Formula  Case  Functional  Remark  Spacing between the facing atomic planes of layers 1 and 2 (from the bottom) [Å]  Spacing between the facing atomic planes of layers 2 and 3 (from the bottom) [Å]
a stack of WSe2, MoSe2 and WSe2 (bottom to top) in AbA BcB CaC stacking  sites lettered from the bottom, anions in capitals, strained to a common lattice  optB86b-vdW  not checked against measurements  3.179  3.186